Compound & Symmetry & System & Method & Remark & Result \\
\hline
W$_{2}$Cr$_{3}$N$_{5}$ & P$\bar{6}$m2, No. 187 & - & PBEsol+DMFT & - & largest paramagnetic-state d-shell local moment at long times 1.729 μB; maximum equal-time d-shell moment 2.542 μB; quasiparticle mass enhancement factor m*/m$_{b}$ 2.056 \\
Co$_{3}$Fe & Pmmn, No. 59 & - & PBEsol+DMFT & - & largest paramagnetic-state d-shell local moment at long times 1.446 μB; maximum equal-time d-shell moment 2.242 μB; quasiparticle mass enhancement factor m*/m$_{b}$ 2.233 \\
NbAu$_{2}$ & P6/mmm, No. 191 & - & PBEsol+DMFT & - & largest paramagnetic-state d-shell local moment at long times 0.082 μB; maximum equal-time d-shell moment 1.772 μB; quasiparticle mass enhancement factor m*/m$_{b}$ 1.116 \\
Nd$_{2}$MnReSn$_{2}$ & P$\bar{4}$m2, No. 115 & - & PBEsol+DMFT & - & largest paramagnetic-state d-shell local moment at long times 3.160 μB; maximum equal-time d-shell moment 3.390 μB \\
Mn$_{2}$FePtNi$_{2}$ & P3m1, No. 156 & - & PBEsol+DMFT & - & largest paramagnetic-state d-shell local moment at long times 3.643 μB; maximum equal-time d-shell moment 3.784 μB \\
VRhTe & F-43m & - & PBEsol+DMFT & - & largest paramagnetic-state d-shell local moment at long times 2.208 μB; maximum equal-time d-shell moment 2.706 μB \\
MoSi$_{2}$ (moly disilicide) & P6$_{4}$22, No. 181 & constrained to the TaSi$_{2}$ lattice & PBEsol+DMFT & - & largest paramagnetic-state d-shell local moment at long times 0.055 μB; maximum equal-time d-shell moment 1.699 μB \\
FeBi2F8 & C2/m & +1% biaxial strain in the (001) plane & PBEsol+DMFT & - & largest paramagnetic-state d-shell local moment at long times 3.920 μB; maximum equal-time d-shell moment 3.931 μB \\
Fe$_{3}$Co$_{5}$Pd$_{2}$ & P3m1, No. 156 & - & PBEsol+DMFT & - & largest paramagnetic-state d-shell local moment at long times 2.383 μB; maximum equal-time d-shell moment 2.684 μB \\
AuNi$_{2}$InSn$_{4}$ & P$\bar{3}$m1, No. 164 & - & PBEsol+DMFT & - & largest paramagnetic-state d-shell local moment at long times 0.044 μB; maximum equal-time d-shell moment 0.945 μB; quasiparticle mass enhancement factor m*/m$_{b}$ 1.093 \\
SrCo$_{2}$SiGe & I4mm, No. 107 & - & PBEsol+DMFT & - & largest paramagnetic-state d-shell local moment at long times 0.107 μB; maximum equal-time d-shell moment 1.373 μB; quasiparticle mass enhancement factor m*/m$_{b}$ 1.240 \\
Rb$_{3}$RhH$_{6}$ & Fm$\bar{3}$m, No. 225 & - & PBEsol+DMFT & - & largest paramagnetic-state d-shell local moment at long times 0.051 μB; maximum equal-time d-shell moment 1.055 μB \\
Cr$_{3}$MnSe$_{8}$ & R$\bar{3}$m, No. 166 & - & PBEsol+DMFT & - & largest paramagnetic-state d-shell local moment at long times 3.087 μB; maximum equal-time d-shell moment 3.332 μB \\
LiVPtCd & F$\bar{4}$3m, No. 216 & - & PBEsol+DMFT & - & largest paramagnetic-state d-shell local moment at long times 0.735 μB; maximum equal-time d-shell moment 2.354 μB \\
AlTaNi2 & P4/mmm & - & PBEsol+DMFT & - & largest paramagnetic-state d-shell local moment at long times 0.067 μB; maximum equal-time d-shell moment 1.003 μB; quasiparticle mass enhancement factor m*/m$_{b}$ 1.172 \\
Mn2Pd5Cu & I4/mmm & - & PBEsol+DMFT & - & largest paramagnetic-state d-shell local moment at long times 4.051 μB; maximum equal-time d-shell moment 4.135 μB \\
V4N & Pm-3m & - & PBEsol+DMFT & - & largest paramagnetic-state d-shell local moment at long times 0.471 μB; maximum equal-time d-shell moment 2.029 μB; quasiparticle mass enhancement factor m*/m$_{b}$ 1.413 \\
SrNiMnGe$_{2}$ & I$\bar{4}$m2, No. 119 & (110)-plane biaxial strain: -1.5% & PBEsol+DMFT & - & largest paramagnetic-state d-shell local moment at long times 2.410 μB; maximum equal-time d-shell moment 2.910 μB \\
TiTaCo$_{4}$Pt$_{2}$ & Pmm2, No. 25 & - & PBEsol+DMFT & - & largest paramagnetic-state d-shell local moment at long times 0.448 μB; maximum equal-time d-shell moment 1.597 μB; quasiparticle mass enhancement factor m*/m$_{b}$ 1.587 \\
Fe$_{5}$Sn$_{2}$Si & Cmmm, No. 65 & uniaxial strain ε = -1.5% along [010] & PBEsol+DMFT & not the ground state & largest paramagnetic-state d-shell local moment at long times 2.273 μB; maximum equal-time d-shell moment 2.550 μB; quasiparticle mass enhancement factor m*/m$_{b}$ 2.066 \\
Sc$_{4}$RuCo$_{3}$ & P4/mmm, No. 123 & - & PBEsol+DMFT & - & largest paramagnetic-state d-shell local moment at long times 0.160 μB; maximum equal-time d-shell moment 1.419 μB; quasiparticle mass enhancement factor m*/m$_{b}$ 1.291 \\
Ni$_{2}$BrCl$_{3}$ & P$\bar{1}$, No. 2 & P$\bar{1}$ site ordering, fraction of unlike pairs = 50% & PBEsol+DMFT & - & largest paramagnetic-state d-shell local moment at long times 1.832 μB; maximum equal-time d-shell moment 1.876 μB \\
NdCo2Cd & Pmma & - & PBEsol+DMFT & - & largest paramagnetic-state d-shell local moment at long times 0.746 μB; maximum equal-time d-shell moment 1.569 μB; quasiparticle mass enhancement factor m*/m$_{b}$ 2.145 \\
MgLa$_{2}$NiIn & P4/mmm, No. 123 & [110]–[001] shear strain: +4.5% & PBEsol+DMFT & - & largest paramagnetic-state d-shell local moment at long times 0.014 μB; maximum equal-time d-shell moment 0.948 μB; quasiparticle mass enhancement factor m*/m$_{b}$ 1.018 \\
MnSn$_{6}$ & Cmcm, No. 63 & - & PBEsol+DMFT & - & largest paramagnetic-state d-shell local moment at long times 3.521 μB; maximum equal-time d-shell moment 3.671 μB \\
CsRbNiBr$_{5}$ & Imm2, No. 44 & - & PBEsol+DMFT & - & largest paramagnetic-state d-shell local moment at long times 1.090 μB; maximum equal-time d-shell moment 1.429 μB \\
BaCuMnSe3 & P21/m & - & PBEsol+DMFT & - & largest paramagnetic-state d-shell local moment at long times 3.924 μB; maximum equal-time d-shell moment 4.043 μB \\
HfZr2PdNi3P4 & Pm & - & PBEsol+DMFT & - & largest paramagnetic-state d-shell local moment at long times 0.033 μB; maximum equal-time d-shell moment 0.999 μB; quasiparticle mass enhancement factor m*/m$_{b}$ 1.101 \\
Pd5Ag2Te & I4mm & - & PBEsol+DMFT & - & largest paramagnetic-state d-shell local moment at long times 0.030 μB; maximum equal-time d-shell moment 0.626 μB; quasiparticle mass enhancement factor m*/m$_{b}$ 1.043 \\
Ru$_{3}$Al$_{4}$ & R$\bar{3}$m, No. 166 & - & PBEsol+DMFT & - & largest paramagnetic-state d-shell local moment at long times 0.076 μB; maximum equal-time d-shell moment 1.385 μB; quasiparticle mass enhancement factor m*/m$_{b}$ 1.143 \\
FeIrPtGa & F$\bar{4}$3m, No. 216 & constrained to the FeIrNiGa lattice & PBEsol+DMFT & - & largest paramagnetic-state d-shell local moment at long times 2.725 μB; maximum equal-time d-shell moment 2.879 μB \\
PdCoAu$_{6}$ & I4/mmm, No. 139 & - & PBEsol+DMFT & - & largest paramagnetic-state d-shell local moment at long times 1.847 μB; maximum equal-time d-shell moment 1.946 μB \\